DFT results

Calculations on BaMgRh2N2 (P4/mmm) (on the lattice of CaMgRh2N2) with DFT-r2SCAN yield a near-Fermi-level density of states (DOS, window half-width ≈ 0.2 eV) of 0.624 states/eV per atom. Calculations on Al₄PAs₂Sb (P4̄2m) with DFT-PBEsol yield an average volume per atom of 23.8 Å³ per atom. With DFT-PBEsol, we obtain for NaLi₂BiBr₆ (R3̄) a hole eff. mass (directional harmonic avg.) of 1.880 m_0, a Hill shear modulus of 7.87 GPa, a Hill Young's modulus EH of 19.81 GPa, an elastic tensor component C11 of 33.64 GPa and an elastic tensor component C12 of 10.98 GPa. Calculations on ZrPb₂S₅Se (P3m1) with PET-OMat-S+D3(BJ) (machine-learned potential) yield a Hill shear modulus of 12.55 GPa, a Hill Young's modulus EH of 33.39 GPa, an elastic tensor component C11 of 96.53 GPa, an elastic tensor component C12 of 33.27 GPa, an elastic tensor component C13 of 18.45 GPa and an elastic tensor component C33 of 26.88 GPa. With DFT-PBEsol, we obtain for zincblende HgTe (uniaxial strain ε = -1.5% along [110]) a wavenumber of the lowest-lying optical phonon at the Brillouin zone centre (negative if imaginary) of 109.8 cm-1. With Stillinger-Weber (force field), we obtain for Hg4SSeTe2 (I-42m) (-2.4% uniaxial strain along [110]) an average volume per atom of 29.7 Å³ per atom. With optPBE-vdW, we obtain for Mo₃RuCN₃ (Pm) a theoretical band gap of 0.00 eV. With DFT-r2SCAN, we obtain for Ga₂Se₂Te (I4₁md) ((110) plane strained biaxially by -4.5%, remaining dimensions unchanged) (remark: without LO-TO splitting) a highest optical phonon frequency at Γ of 298 cm-1. Calculations on CaMgZn₂Al₂ (P3̄m1) with MACE-MPA-0 (machine-learned potential) yield an average volume per atom of 20.1 Å³ per atom. Calculations on Ti₂GaGe₃ (Amm2) ((001) biaxial strain, ε = +0.8%) with PET-OMAD-S (machine-learned potential) (remark: without LO-TO splitting) yield a highest optical phonon frequency at Γ of 278 cm-1. With DFT-r2SCAN, we obtain for ScCu₄In (F4̄3m) (remark: without LO-TO splitting) a highest optical phonon frequency at Γ of 305 cm-1. Calculations on TaTiN (P3̄m1) with DFT-PBEsol yield a wavenumber of the lowest-lying optical phonon at the Brillouin zone centre (negative if imaginary) of 96.01 cm-1, a phonon-limited basal-plane resistivity at 300 K of 28.09 uOhm cm, a c-axis electron-phonon resistivity at 300 K of 19.82 uOhm cm, an e-ph coupling constant of 0.282 and an electron mean free path (EMFP) at 300 K of 9.512 nm.